Calculated properties

rVV10 predicts that Mn₂FeGe (Ama2, no. 40) has a net magnetic moment μ of 1.18 μB per atom.
DFT (PBE) gives the (010) FeCoB₂ surface (Amm2, no. 38) (8.6 Å thick) a net magnetic moment μ of 0.39 μB per atom.
DFT (PBEsol) predicts that LiFe₆Ge₄ (R3̄m, no. 166) (remark: not the ground state) has a net magnetic moment μ of 0.84 μB per atom.
WC gives Li₄MnFe₃As₄O₁₆ (Pm, no. 6) (remark: not the ground state) a net magnetic moment μ of 0.61 μB per atom.
In experiments on Pd3Fe (Pm-3m), the saturation moment per atom is 1.09 μB (Cu3Au type, 0 K, ordered state). DFT (PBEsol) predicts that L12 Pd₃Fe has a net magnetic moment μ of 1.07 μB per atom.
r2SCAN meta-GGA gives the (010) surface of Ru4CoNiAl6 (Cmmm) (6.2 Å film) a net magnetic moment μ of 0.10 μB per atom.
r2SCAN+rVV10 gives the (110) L21 MnCo₂Si surface (7.9 Å thick) a net magnetic moment μ of 1.30 μB per atom.
DFT (PBEsol) gives the (112̄0) CsNiCl₃ surface (P6₃/mmc, no. 194) (7.1 Å thick) a net magnetic moment μ of 0.40 μB per atom.